{"formula": "Hf2CSb", "sg": "P63/mmc", "case": "(11-20) surface plane, 5.1 Å slab", "xc": "rev-vdW-DF2", "density of states within about 0.2 eV of the Fermi level [states/eV per atom]": 0.582}
{"formula": "Ge2SbSe3", "sg": "P21/m", "xc": "rMS-RPBEl", "density of states within about 0.4 eV of the Fermi level [states/eV per atom]": 0.210}
{"formula": "niobium nitride (Nb8N)", "sg": "P42/mnm", "case": "Ta_Nb defect (14-fold site), 1 in every 32 substituted", "xc": "r2SCAN+SOC", "density of states within about 0.4 eV of the Fermi level [states/eV per atom]": 0.865}
{"formula": "Ba3Ca", "case": "(110) film, about 14 Å thick", "xc": "HSE06", "calculated band gap [eV]": 0.00}
{"formula": "Ti6RuFe intermetallic", "case": "(100) thin film, thickness ≈ 11 Å, indexed as {110} in the underlying tetragonal cell, Ni substituted for the outermost Fe", "xc": "r²SCAN", "density of states within about 0.2 eV of the Fermi level [states/eV per atom]": 1.070}
{"formula": "GaAl2PAs2", "sg": "P3m1", "xc": "PBEsol", "calculated widest gap near the Fermi level [eV]": 1.116, "calculated gap between filled and empty levels [eV]": 1.116}
{"formula": "HoSb", "sg": "Fm-3m", "case": "(110) surface, 4.3 Å film", "xc": "LDA", "remark": "doubtful: it includes the strain energy of another functional's geometry", "surface energy [J/m²]": 1.05}
{"formula": "magnesium palladium arsenide (MgPd2As)", "sg": "Pnma", "case": "(001) surface plane, 14.0 Å slab", "xc": "HSE06", "work function [eV]": 4.57}
{"formula": "SnSi3C2Ge2", "sg": "Fmm2", "case": "(110) surface plane, 7.4 Å slab", "xc": "r²SCAN", "work function [eV]": 4.62}
{"formula": "Cu3PS4", "sg": "I-42m", "xc": "GW (G0W0 from r2SCAN)", "calculated widest gap near the Fermi level [eV]": 1.806, "calculated gap between filled and empty levels [eV]": 1.806}
{"formula": "Ta4Pt5Zn intermetallic", "sg": "P4/mmm", "case": "Pd_Pt defect (site 1 of 3), doped with 4% palladium", "xc": "PBEsol", "density of states within about 0.4 eV of the Fermi level [states/eV per atom]": 0.523}
{"formula": "MgTiPdIn", "sg": "P4mm", "xc": "r²SCAN", "density of states within about 0.4 eV of the Fermi level [states/eV per atom]": 0.729}
{"formula": "Mo2Ru3Ni intermetallic", "sg": "P-6m2", "xc": "HSE06", "density of states within about 0.4 eV of the Fermi level [states/eV per atom]": 0.635, "spin polarisation near the Fermi level [%]": -1.68, "largest spin moment on one atom [μB]": 0.966}
{"formula": "CaCu2GeSe4", "sg": "I-42m", "case": "(100) surface plane, 9.1 Å slab", "xc": "LDA", "ionization energy [eV]": 4.84}
{"formula": "cadmium zinc sulfide (CdZnS2)", "sg": "Pmm2", "case": "neutral V_Cd defect (site 2 of 2), 24-atom cell, μ_i = μ_i(pure element)", "xc": "MACE-MPA-0 (machine-learned potential)", "formation energy [eV]": 3.22}
{"formula": "technetium phosphide (TcP3)", "sg": "Pnma", "case": "(010) surface plane, 7.7 Å slab", "xc": "r2SCAN+SOC", "remark": "doubtful: it includes the strain energy of another functional's geometry", "surface energy [J/m²]": 1.60}